Simulation summary

DyAsO4 in I4_1/amd, n-type conduction; HSE06; thermoelectric power at 900 K and a carrier density of 1e+18 cm⁻³: -534 μV K⁻¹; thermoelectric power at 900 K and a carrier density of 1e+19 cm⁻³: -337 μV K⁻¹; thermoelectric power at 900 K and a carrier density of 1e+20 cm⁻³: -156 μV K⁻¹
rhombohedral MnCoLa2O6; r2SCAN+U; averaged La self-IFC: 166 N/m; averaged Co self-IFC: 219 N/m; averaged Mn self-IFC: 456 N/m; averaged O self-IFC: 166 N/m
CuGdOSe in P4/nmm; r²SCAN; one-dimensional rms displacement of Gd atoms at 0 K: 0.032 Å; one-dimensional rms displacement of Cu atoms at 0 K: 0.058 Å; one-dimensional rms displacement of O atoms at 0 K: 0.054 Å; one-dimensional rms displacement of Se atoms at 0 K: 0.043 Å
As4Se2S3 in C2/c; r2SCAN+rVV10; per cent change in a-axis length for a unit-cell volume change of 1 per cent: 0.24; per cent change in b-axis length for a unit-cell volume change of 1 per cent: 0.38; percent change in lattice parameter c per 1% change in volume: 0.32
Ta3S2 in Aem2, at T = 600 K; r²SCAN; cubic-to-harmonic force ratio in percent at classical thermal displacements: 18; % of heat-carrying phonon scattering from 4ph processes: 5; off-diagonal contribution to lattice thermal conductivity in percent: 2
V2Mg3O8 in Cmce, n-type conduction; HSE06 with spin–orbit coupling (remark: The electrons are so heavy that they may hop rather than move in bands, which the calculation assumes); thermoelectric power at room temperature and a carrier density of 1e+18 cm⁻³: -741 μV K⁻¹; thermoelectric power at room temperature and a carrier density of 1e+19 cm⁻³: -543 μV K⁻¹; thermoelectric power at room temperature and a carrier density of 1e+20 cm⁻³: -345 μV K⁻¹; thermoelectric power at room temperature and a carrier density of 1e+21 cm⁻³: -157 μV K⁻¹
In2PdSr in Cmcm; r²SCAN; F_vib(50 K): 18 meV per atom; F_vib(100 K): 11 meV per atom; F_vib(200 K): -18 meV per atom; F_vib(298 K): -59 meV per atom; F_vib(600 K): -228 meV per atom; F_vib(1000 K): -512 meV per atom
HfTe4 in P4/mcc; PBEsol with spin–orbit coupling; dimensionless electron–phonon coupling (EPC) strength λ: 0.26; Σλ_ν/λ for the three lowest phonon branches (ν = 1–3): 25 %; superconducting critical temperature Tc: 0.00 K; Tc (anisotropic): 0.00 K; renormalized Sommerfeld coefficient γ0(1 + λep): 4.1 mJ/(K² mol of formula units); total DOS at the Fermi level (both spins): 0.28 per eV per atom